Computed values

We ran r2SCAN with HSE06 band edges on Co on Zr's site in monoclinic ZrO2 in P21/c and found that its (3+/2+) CTL above the VBM is 0.41 eV.
We ran DD-RSH-CAM on H in an interstitial position (H_i) in InGeSe in R-3m and found that its (1+/1−) CTL above the VBM is 0.63 eV and its (1+/1−) CTL below the CBM is 0.31 eV.
When a Te antisite on the As site (Te_As) in As2TeSe2 in C2/m (Wyck. 4i, x/a = 0.12, y/b = 0, z/c = 0.43) is calculated with r2SCAN+rVV10 with HSE06 band edges, the (1+/1−) CTL above the VBM is 0.62 eV and the (1+/1−) CTL below the CBM is 0.38 eV.
We ran r2SCAN with HSE06 band edges on Mn on Ti's site in TiSi2O6 in C2/c (remark: further charges may be stable) and found that its (0/1−) CTL above the VBM is 3.29 eV and its (0/1−) CTL below the CBM is 1.92 eV.
When S vacancy in chalcostibite CuSbS2 in Pnma (site 4c at 0.12 0.25 0.32) is calculated with DD-RSH-CAM (remark: further charges may be stable), the (2+/0) CTL above the VBM is 0.74 eV and the (2+/0) CTL below the CBM is 1.05 eV.
When Pd substituting for Hf (Pd_Hf) in HfO2 glass (site-averaged) is calculated with HSE06 hybrid DFT (remark: this method failed its lab check; a learned potential made the glass), the (1−/2−) CTL above the VBM is 1.93 eV, the (1−/2−) CTL below the CBM is 3.69 eV, the (2−/3−) CTL above the VBM is 3.47 eV, the (2−/3−) CTL below the CBM is 2.15 eV, the (3−/4−) CTL above the VBM is 3.80 eV and the (3−/4−) CTL below the CBM is 1.81 eV.
When S substituting for F (S_F) in AgC6F5 in Cmcm (8g (0.24, 0.4, 0.25)) is calculated with r2SCAN+rVV10 with HSE06 band edges, the (1+/0) CTL above the VBM is 0.12 eV.
When S on P's site in CaIr2P2 in P3221 is calculated with DD-RSH-CAM (remark: further charges may be stable), the (1+/1−) CTL above the VBM is 0.49 eV and the (1+/1−) CTL below the CBM is 0.10 eV.
We ran r2SCAN with HSE06 band edges on a K vacancy (V_K) in KBH4 in P42/nmc and found that its (3+/1+) CTL above the VBM is 1.57 eV and its (3+/1+) CTL below the CBM is 5.83 eV.
We ran r2SCAN+rVV10 with HSE06 band edges on Gd substituting for Cd (Gd_Cd) in ordered Mg0.25Cd0.75Te in I-42m (4d site at (0, 0.5, 0.25)) (remark: 4f levels left out) and found that its (1+/0) CTL above the VBM is 1.99 eV and its (1+/0) CTL below the CBM is 0.02 eV.
We ran r2SCAN meta-GGA on Cl substituting for O paired with La substituting for Al (Cl_O–La_Al) in α-Al2O3 and found that its (2+/1+) CTL above the VBM is -0.01 eV.
When H in an interstitial position (H_i) in In2Ca3As4 in Pnnm is calculated with HSE06 hybrid DFT, the (1+/1−) CTL above the VBM is 0.65 eV and the (1+/1−) CTL below the CBM is 0.23 eV.
When F substituting for O (F_O) in Nb2CaO4 in Pbcm (4d site at (0.49, 0.64, 0.25)) is calculated with r2SCAN with HSE06 band edges (remark: further charges may be stable), the (1+/1−) CTL above the VBM is 0.93 eV and the (1+/1−) CTL below the CBM is 1.15 eV.
We ran r2SCAN with HSE06 band edges on Al substituting for Be (Al_Be) in BeZn3O4 in Pmn21 (remark: further charges may be stable) and found that its (1+/0) CTL above the VBM is 3.43 eV.
We ran HSE06 hybrid DFT on Br vacancy in cubic CsGeBr3 in Pm-3m (remark: By its imaginary polar vibration the perfect crystal would distort at 0 K, and these numbers are for the undistorted form) and found that its (1+/1−) CTL above the VBM is 0.66 eV and its (1+/1−) CTL below the CBM is 0.21 eV.
When an Al interstitial (Al_i) in Al2Se3 in Cc is calculated with HSE06 hybrid DFT (remark: further charges may be stable), the (3+/1+) CTL above the VBM is 1.28 eV, the (3+/1+) CTL below the CBM is 1.61 eV, the (1+/1−) CTL above the VBM is 2.40 eV and the (1+/1−) CTL below the CBM is 0.49 eV.